vacant O site in amorphous In2O3, 180-atom sample no. 2 by HSE06 (relaxed in HSE06) (remark: a learned potential made the glass; not checked against measurements; corrected for the glass's own relaxation) => long-range migration enthalpy E_m from the ground-state site, q = +2 1.31 eV
HfSiO4 in the amorphous state, reaction Si-O + CH3OH → Si-OCH3 + H-O of one molecule with one Si-O bond, at one 1.63 Å bond picked as typical, with the attacked Si bonded to 4 O, and the leaving O to 1 Si and 1 Hf at an angle of 137° to the bond by r2SCAN+rVV10 (remark: this method missed its lab check on reaction energies; a learned potential made the glass; other bonds change too; the search is unsure in glasses with a metal; the attacked bond doesn't fully break) => reaction energy relative to the gas-phase molecule and the pristine glass (negative = exothermic) 0.76 eV